Calculated properties

compound; symmetry; method; orbital moment of the most magnetic atom in r2SCAN [μB]
Mo2FeB2; P4/mbm; r2SCAN with spin-orbit coupling in second variation; 0.056